Computed values

We ran harmonic transition-state theory on optB88-vdW//rev-vdW-DF2 on SiH2Cl* → SiHCl* + H* on the Si-terminated (10-11) surface of hexagonal MoSi2 (remark: the same calculation in rev-vdW-DF2 missed its lab check on barriers; no saddle, as the path falls straight to the products) and found that its 300 °C reverse rate constant per site at unit coverages, log10(k/s⁻¹) is 7.3. When the gas-phase dissociative electron attachment e⁻ + Ti(NEt2)2 → Ti(NEt2)⁻ + NEt2 is calculated with r²SCAN-D4//ωB97X-D3(BJ) (remark: not checked against measurements), the thermochemical onset at 0 K is 3.01 eV. We ran r²SCAN+rVV10 on the reaction Ru(C5H5)* + H2 → RuH* + CpH on amorphous Si3N4 with 4.3 NH2 and 4.3 NH per nm², carrying the product of N-H* + RuCp2 → N-Ru(C5H5)* + CpH (1.16 nm² supercell) (remark: not checked against measurements; from a constrained structure, not a true saddle; its edge-sharing tetrahedra may be unusually reactive; one patch of a glass that a learned potential made; the reference surface relaxed to a lower form; the slab has a lower form; the surface rearranged as it relaxed) and found that its surface reaction barrier starting from the adsorbed state is 0.72 eV and its energy of the transition state with respect to the separated reactants is 0.63 eV. We ran GGA-PBEsol on the band of the Ge-O stretch of OH bonded to Ge (one mode per cell) at the reacting site after the step O-H* + Hf(NMe2)4 → O-Hf(NMe2)3* + HNMe2 on germanium (100)-(2×1) surface with one OH group and one hydrogen atom per dimer and the groups lined up on one side of the row (cell area 1.3 nm²) (remark: not checked against measurements; the product may have lower forms) and found that its infrared intensity I⊥ (per cell, field perpendicular to the surface plane) is 11 km/mol. When a surface Hf atom (bonded to 7 O, and to O of the adsorbate; 1.8 Å below the adsorbate-free surface's top heavy atom) beside adsorbed atomic O on hydroxylated (-111) surface of monoclinic HfO2 with 2.3 terminal and 2.3 bridging OH groups per nm² (adsorbed at an areal density of 0.76/nm²) is calculated with PBEsol ΔSCF on r²SCAN+rVV10 geometries (remark: its lab check passed, but had no case like this; its calibration, in a metal, may not carry over; less sure for a transition metal in a compound), the Hf 4f7/2 XPS peak position on a binding-energy scale zeroed at the adsorbate-free surface's vacuum level and calibrated with one measured line is 21.09 eV. We ran r²SCAN on intact Ga–O bond near the amorphous HfO2/amorphous InGaZn4O7 interface (2.1 Å into the amorphous InGaZn4O7 from interface 1, total charge 0, reaction: Ga-O + H2 → Ga-H + H-O) (remark: one path at one site in one model; not checked against measurements) and found that its IS energy referenced to the separated reactants, neutral site and gas-phase H2 is 1.09 eV and its ETS − E(site⁰) − E(H2, gas) is 1.35 eV. When the gas-phase ligand exchange HfCl4 + SiH(CH3)3 → HfHCl3 + SiCl(CH3)3 is calculated with r²SCAN-D4//ωB97X-D3(BJ) (remark: not checked against measurements), the activation enthalpy at 298 K relative to the separated reactants on the singlet surface is 91.7 kJ/mol. When gaseous Bi(SH)2 (name: bis(sulfanyl)bismuth) is calculated with binary-encounter-Bethe (BEB) theory on Hartree-Fock orbitals with an ωB97M-V threshold (remark: not checked against measurements), the total EI cross section (8 eV) is 0.0550 Å², the total EI cross section (10 eV) is 0.473 Å², the total EI cross section (12 eV) is 1.68 Å², the total EI cross section (15 eV) is 3.93 Å², the total EI cross section (20 eV) is 7.20 Å² and the total EI cross section (30 eV) is 10.9 Å². We ran ωB97M-V without VV10//ωB97X-D3(BJ) on gaseous Ca(OH)2 (name: dihydroxocalcium) (remark: not checked against measurements) and found that its orientationally averaged static electronic polarizability is 5.41 Å^3. When the N_P–V_P complex in InP (charge +3, Cs symmetry, local vibrational mode: the 3rd highest of 3) is calculated with HSE06 at r²SCAN's lattice, the harmonic frequency calculated in the 64-atom host supercell with one k-point is 397 cm⁻¹. When single Bi atom on defective monolayer h-BN (free-standing, 4-atom vacancy: one B and its three first neighbours) is calculated with rev-vdW-DF2 on r²SCAN+rVV10 geometries (remark: not checked against measurements), the penetration barrier through the sheet from the landing site is 3.18 eV. When an isolated pair of neutral B and Ni atoms (lowest electronic state found, relative to the separate atoms) is calculated with scalar-relativistic LDA (remark: not checked against measurements), the energy relative to the separated atoms at R = 1.4 Å is -4.167 eV. We ran transition-state theory on r²SCAN+rVV10 on the etch step (*O)SiF3 + CF2(g) → SiF3-CF2-*O (CF2 inserting into the Si-O back bond; once the site has reacted with 1 HF) on hydroxylated α-quartz SiO2(0001) with 9.7 geminal silanols per nm² (1.44 nm² surface cell) (remark: this method missed its lab check on barriers; a higher saddle may lie on the way) and found that its log10 of the reaction rate per free site (s⁻¹) from the gas at 1 Torr and 25 °C is -16.4, its log10 of the reaction rate per free site (s⁻¹) from the gas at 1 Torr and 250 °C is -9.7, its log10 of the reaction rate per free site (s⁻¹) from the gas at 1 Torr and 600 °C is -6.0, its log10 of the kinetic constant in s⁻¹ for the adsorbed molecule passing over the barrier at 25 °C is -12.1, its log10 of the kinetic constant in s⁻¹ for the adsorbed molecule passing over the barrier at 250 °C is -2.9 and its log10 of the kinetic constant in s⁻¹ for the adsorbed molecule passing over the barrier at 600 °C is 2.0. We ran DD-PBE0 on r²SCAN geometries on an added Co atom in a-HfSiO4 (cell average, taking the minimum-energy configuration from each cell) (remark: not checked against measurements; a learned potential made the glass) and found that its E(3+/2+) - E_VBM is 1.29 eV, its E(2+/1+) - E_VBM is 4.71 eV and its E(1+/0) - E_VBM is 5.71 eV. When the reactant complex of the gas-phase ligand exchange Cu(P(CH3)3)(acac) + AlH3 → CuH(P(CH3)3) + AlH2(acac) (singlet; acac: acetylacetonate) is calculated with ωB97M-V//ωB97X-D3(BJ) (remark: not checked against measurements), the ΔH_298 with respect to the isolated reactants is -148.8 kJ/mol. We ran r²SCAN+rVV10 on the removal of one surface atom as Ni(g) on initially clean NiAl(110) after adsorption of 17.3 N atoms per nm² (0.92 nm² surface cell) (remark: not checked against measurements; a rebuilt layer, which a real surface needn't reach; an upper bound) and found that its E_rem, lowest value among the sites found, any ligands sourced from the surface is 4.67 eV.